Q: What does RPBE//r2SCAN+rVV10 give for a neutral O atom on P's site in H-covered 2×2 GaP(001) surface (1 H atom per dimer, A_cell = 1.18 nm²) (remark: r2SCAN+rVV10 missed its lab check; includes a rearrangement of the surface)?
A: The segregation energy from the ninth atomic layer to the third atomic layer (negative if favourable) is -0.49 eV and the segregation energy from the ninth atomic layer to the seventh atomic layer (negative if favourable) is -0.08 eV.